Computed values

(0001)-oriented Ge surface [P6$_{3}$/mmc], 12.0-Å-thick slab | SCAN (remark: doubtful: it includes the strain energy of another functional's geometry) | E$_{surf}$: 0.4 J m⁻² [lab value: Ge (Fd-3m): surface energy = 1.06 J/m² ({111} implied)]
C4 Hf3 Ti1 [Pmmm], $\mathrm{Ta_{Ti}}$ center, sublattice concentration 1/4 | SCAN | electronic DOS in a window of about ±0.4 eV centered on the Fermi energy: 0.142 states/eV per atom
Ge3 Si5 [Pm], $\mathrm{v_{Si}}$ (q = 0) center (site 4 of 5), 32 atoms per supercell | DFT-PBE | computed energy separation between the highest filled and lowest empty states: 0.000 eV
(11$\bar{2}$0)-oriented Mg1 Se2 Zn1 surface [P3m1], 6.2-Å-thick slab | PW91 | electron affinity χ: 3.6 eV
Ag5 Cl3 I2 [Immm] | PET-OMAD-S (machine-learned potential) | volume: 23 Å³/atom
C1 Mo1 Ti1 [P3m1] | DFT-PBEsol | formation energy: -0.5 eV/atom
C6 Si5 Sn1 [P3m1], $\mathrm{Si_{Sn}}$ (q = 0) center, pure-element reservoirs, 48-atom supercell | revPBE (remark: doubtful: it includes the strain energy of another functional's geometry) | defect formation enthalpy ΔH$_{f}$: -3.8 eV
(110)-oriented gamma''-FeN surface, 10.5-Å-thick slab | DFT-r2SCAN | vacuum work function: 5.0 eV
Al1 As1 B3 N2 P1 [Cm] | DFT-r2SCAN | volumetric mass density: 2.720 g/cm3 | mean nearest-neighbour (NN) spacing: 1.723 Å | lattice parameter a: 16.46 Å | b-axis length: 3.032 Å | lattice constant c: 4.952 Å | conventional-cell β: 107.3 deg
Al4 Bi3 La1 O12 [Im$\bar{3}$m] | DFT-PBEsol | volume: 11 Å³/atom
(11$\bar{2}$0)-oriented As1 Ga2 Sb1 surface [P3m1], 8.3-Å-thick slab | DFT (LDA) | electron affinity χ: 4.1 eV
Cu3Zn [Pmmm], (110) surface, 6.3 Å film | MACE-MPA-0 (machine-learned potential) | E$_{surf}$: 1.0 J m⁻²